α-quartz SiO2 [P3221, trigonal], defect pair of a C dopant on an O site and Li at an interstitial site (C_O–Li_i), charge 0, spin 1/2, about C1 symmetry, nucleus: O with 2 Si at 1.61 to 1.62 Å, 2.8 Å from the atom with the most spin by HSE06 => p-projected spin magnetization within the atom's PAW sphere 0.022 electrons